Crystal & Space group & Case & Functional & Remark & Formation energy [eV per atom] \\
\hline
Mo3IrPtAl3 & P3, #143 & P3 atomic arrangement with 50% mixed pairs & DFT-PBEsol & - & -0.25 \\
Ni2AgCuAl6 & P3m1, #156 & - & DFT-PBEsol & - & -0.36 \\
Na6H2ClF3 & Cm, #8 & - & hybrid DFT (HSE06) & - & -1.76 \\
BaPt4Ag & F-43m, #216 & - & DFT-PBEsol & - & -0.34 \\
Ag6HgGa & P4/mmm, #123 & - & PBEsol+D3(BJ) & - & -0.03 \\
Cs2PbO2 & P-1 & - & SCAN+rVV10 & doubtful: it includes the strain energy of another functional's geometry & -1.42 \\
Ag2CuIn2 & I4mm & - & vdW-DF-C09 & doubtful: it includes the strain energy of another functional's geometry & 0.08 \\
Pb2Cd2SnSe5 & C2/m, #12 & - & DFT (r2SCAN) & - & -0.60 \\
LaRuGe2 & P21/m, #11 & - & MS-B86bl & doubtful: it includes the strain energy of another functional's geometry & -0.75 \\
PtCu & Pmmn & - & vdW-DF3-opt1 & doubtful: it includes the strain energy of another functional's geometry & -0.08 \\
Ba2AgCd4Al3 & P-4m2, #115 & - & PET-OMat-S (machine-learned potential) & - & -0.20 \\
MgAu2Ga & Fm-3m & - & DFT (LDA) & - & -0.41 \\
Cr8Al & I4/mmm & - & DFT-PBEsol & - & -0.01 \\
Rb3ReH6 & Fm-3m, #225 & - & DFT (r2SCAN) & - & -0.11 \\
MgGa6Al & P4/mmm & - & PET-OMat-S (machine-learned potential) & - & -0.02 \\
AlGaS2Se & Cm, #8 & - & DFT (r2SCAN) & - & -0.96 \\
Ti3ZrRu4 & C2/m & - & DFT (r2SCAN) & - & -0.78 \\
Pb3Hg2S4Te & R3m, #160 & - & TM & doubtful: it includes the strain energy of another functional's geometry & -0.34 \\
Ca2MgHgBi4 & I-4m2, #119 & - & MACE-MPA-0 (machine-learned potential) & - & -0.45 \\
ordered Na0.75Li0.25S & Amm2, #38 & - & DFT (LDA) & doubtful: it includes the strain energy of another functional's geometry & -0.84 \\
SbGa3P2As2 & Cm, #8 & - & DFT-PBEsol & - & -0.10 \\
Ag3VSSe3 & R3m, #160 & - & DFT-PBEsol & - & -0.32 \\
Zr4ZnC2Bi & P-6m2, #187 & - & hybrid DFT (HSE06) & doubtful: it includes the strain energy of another functional's geometry & -0.71 \\
BeSiN2 & P3m1 & - & PET-OMAD-S (machine-learned potential) & - & -1.21 \\
Zr2TiS2Se4 & P-3m1 & - & rev-vdW-DF2 & - & -1.36 \\
Mg2CdZnS4 & P1, #1 & - & DFT (r2SCAN) & - & -1.26 \\